First-principles data

1. tetragonal MgAgZn2 [P4/mmm, tetragonal], on the lattice of MgPdZn2: GGA-PBEsol (remark: doubtful) resistivity times mean free path, ρλ (in the basal plane) 7.846 10⁻¹⁶ Ω m²
2. tetragonal Y2AuCu [P4/mmm, tetragonal]: r2SCAN+D3(BJ)-ATM resistivity times mean free path, ρλ (in the basal plane) 13.41 10⁻¹⁶ Ω m², resistivity times mean free path, ρλ (along c) 11.11 10⁻¹⁶ Ω m²
3. rhombohedral Hf2OSe [R3m, rhombohedral]: GGA-PBEsol resistivity times mean free path, ρλ (in the basal plane) 12.38 10⁻¹⁶ Ω m², Poisson's ratio (Hill average) 0.328, longitudinal speed of sound in a polycrystal 4.465 km/s, transverse speed of sound in a polycrystal 2.259 km/s, elastic Debye temperature 305.6 K
4. ScCu5 [P6/mmm]: GGA-PBEsol resistivity times mean free path, ρλ (in the basal plane) 13.68 10⁻¹⁶ Ω m², resistivity times mean free path, ρλ (along c) 6.104 10⁻¹⁶ Ω m², Poisson's ratio (Hill average) 0.321, longitudinal speed of sound in a polycrystal 5.314 km/s, transverse speed of sound in a polycrystal 2.727 km/s, elastic Debye temperature 382.1 K
5. AuCd2Ga [R3m]: r²SCAN resistivity times mean free path, ρλ (in the basal plane) 10.97 10⁻¹⁶ Ω m², resistivity times mean free path, ρλ (along c) 11.25 10⁻¹⁶ Ω m²
6. Nb5Ru [P4/mmm]: GGA-PBEsol resistivity times mean free path, ρλ (in the basal plane) 6.770 10⁻¹⁶ Ω m², resistivity times mean free path, ρλ (along c) 12.50 10⁻¹⁶ Ω m², Poisson's ratio (Hill average) 0.375, longitudinal speed of sound in a polycrystal 5.510 km/s, transverse speed of sound in a polycrystal 2.467 km/s, elastic Debye temperature 323.6 K
7. HfZr4 [I4/m]: GGA-PBEsol resistivity times mean free path, ρλ (in the basal plane) 6.719 10⁻¹⁶ Ω m², resistivity times mean free path, ρλ (along c) 6.448 10⁻¹⁶ Ω m², Poisson's ratio (Hill average) 0.337, longitudinal speed of sound in a polycrystal 4.237 km/s, transverse speed of sound in a polycrystal 2.103 km/s, elastic Debye temperature 250.4 K
8. Sr2Ir3Ag [R-3m]: GGA-PBEsol resistivity times mean free path, ρλ (in the basal plane) 10.53 10⁻¹⁶ Ω m², resistivity times mean free path, ρλ (along c) 35.40 10⁻¹⁶ Ω m², Poisson's ratio (Hill average) 0.348, longitudinal speed of sound in a polycrystal 3.960 km/s, transverse speed of sound in a polycrystal 1.913 km/s, elastic Debye temperature 238.7 K
9. hexagonal HfScB4 [P6/mmm, hexagonal]: GGA-PBEsol resistivity times mean free path, ρλ (in the basal plane) 11.47 10⁻¹⁶ Ω m², resistivity times mean free path, ρλ (along c) 12.78 10⁻¹⁶ Ω m², Poisson's ratio (Hill average) 0.123, longitudinal speed of sound in a polycrystal 8.407 km/s, transverse speed of sound in a polycrystal 5.511 km/s, elastic Debye temperature 840.5 K
10. Ta4AlSi [I422]: GGA-PBEsol resistivity times mean free path, ρλ (in the basal plane) 17.70 10⁻¹⁶ Ω m², resistivity times mean free path, ρλ (along c) 8.511 10⁻¹⁶ Ω m², Poisson's ratio (Hill average) 0.257, longitudinal speed of sound in a polycrystal 5.283 km/s, transverse speed of sound in a polycrystal 3.021 km/s, elastic Debye temperature 394.2 K
11. rhombohedral Ca2IrB [R3m, rhombohedral]: GGA-PBEsol resistivity times mean free path, ρλ (in the basal plane) 13.73 10⁻¹⁶ Ω m², resistivity times mean free path, ρλ (along c) 35.09 10⁻¹⁶ Ω m², Poisson's ratio (Hill average) 0.346
12. tetragonal VRu2Zn [P4/mmm, tetragonal]: r²SCAN resistivity times mean free path, ρλ (in the basal plane) 8.315 10⁻¹⁶ Ω m², resistivity times mean free path, ρλ (along c) 15.27 10⁻¹⁶ Ω m²
13. tetragonal LaRhNiP2 [I-4m2, tetragonal]: GGA-PBEsol resistivity times mean free path, ρλ (in the basal plane) 16.39 10⁻¹⁶ Ω m², resistivity times mean free path, ρλ (along c) 9.393 10⁻¹⁶ Ω m², Poisson's ratio (Hill average) 0.298, longitudinal speed of sound in a polycrystal 5.512 km/s, transverse speed of sound in a polycrystal 2.955 km/s, elastic Debye temperature 392.4 K
14. rhombohedral Zr2Rh3Si [R-3m, rhombohedral]: GGA-PBEsol resistivity times mean free path, ρλ (in the basal plane) 16.95 10⁻¹⁶ Ω m², resistivity times mean free path, ρλ (along c) 6.911 10⁻¹⁶ Ω m², Poisson's ratio (Hill average) 0.314, longitudinal speed of sound in a polycrystal 5.981 km/s, transverse speed of sound in a polycrystal 3.115 km/s, elastic Debye temperature 415.4 K
15. rhombohedral LaPtNiGa [R3m, rhombohedral]: r²SCAN resistivity times mean free path, ρλ (in the basal plane) 9.841 10⁻¹⁶ Ω m², resistivity times mean free path, ρλ (along c) 16.40 10⁻¹⁶ Ω m²
16. δ-hafnium nitride, +1.6% uniaxial strain along [111], other dimensions held: GGA-PBEsol resistivity times mean free path, ρλ (in the basal plane) 6.729 10⁻¹⁶ Ω m², resistivity times mean free path, ρλ (along c) 6.549 10⁻¹⁶ Ω m², energy relative to the unstrained cell 3.869 meV/atom, uniaxial stress, positive in tension 6.740 GPa
17. tetragonal Zr2NbAg [P4/mmm, tetragonal]: r²SCAN resistivity times mean free path, ρλ (in the basal plane) 8.774 10⁻¹⁶ Ω m², resistivity times mean free path, ρλ (along c) 11.93 10⁻¹⁶ Ω m²
18. tetragonal IrRu2 [I4/mmm, tetragonal]: GGA-PBEsol resistivity times mean free path, ρλ (in the basal plane) 4.056 10⁻¹⁶ Ω m², resistivity times mean free path, ρλ (along c) 5.351 10⁻¹⁶ Ω m²
19. BaRhAu2 [R-3m]: r²SCAN resistivity times mean free path, ρλ (in the basal plane) 11.47 10⁻¹⁶ Ω m², resistivity times mean free path, ρλ (along c) 58.95 10⁻¹⁶ Ω m²
20. hexagonal TiRuWN3 [P-6, hexagonal]: GGA-PBEsol resistivity times mean free path, ρλ (in the basal plane) 21.00 10⁻¹⁶ Ω m², resistivity times mean free path, ρλ (along c) 7.877 10⁻¹⁶ Ω m², Poisson's ratio (Hill average) 0.362
21. tetragonal Pt2CuAu [I4/mmm, tetragonal], on the lattice of Pt2CuZn: GGA-PBEsol resistivity times mean free path, ρλ (in the basal plane) 7.238 10⁻¹⁶ Ω m², resistivity times mean free path, ρλ (along c) 7.013 10⁻¹⁶ Ω m²
22. Rh3Pt [I4/mmm]: r²SCAN resistivity times mean free path, ρλ (in the basal plane) 3.523 10⁻¹⁶ Ω m², resistivity times mean free path, ρλ (along c) 3.981 10⁻¹⁶ Ω m²
23. SrCuSb [P-6m2]: r²SCAN resistivity times mean free path, ρλ (in the basal plane) 61.17 10⁻¹⁶ Ω m², resistivity times mean free path, ρλ (along c) 89.89 10⁻¹⁶ Ω m²
24. rhombohedral LaYS2 [R-3m, rhombohedral]: r2SCAN+rVV10 resistivity times mean free path, ρλ (in the basal plane) 12.69 10⁻¹⁶ Ω m², resistivity times mean free path, ρλ (along c) 11.78 10⁻¹⁶ Ω m²